First-principles data

| compound | system | method | remark | NQCC C_Q for ¹⁷O [MHz] | quadrupolar asymmetry |
|---|---|---|---|---|---|
| low-density amorphous structure of InGaZnO4 at 4.75 grams per cubic centimetre | O atom (bonded to 2 Ga and 1 Zn; 3.09 Å from the defect) at interstitial H (charge -1; as H on metal; nearest metals In at 1.8 Å, Ga at 2.7 Å, Zn at 2.8 Å, Ga at 3.1 Å and In at 3.3 Å) | r2SCAN | such values missed their lab check; a learned potential made the glass; usually not the lowest form at this charge | 4.17 | 0.87 |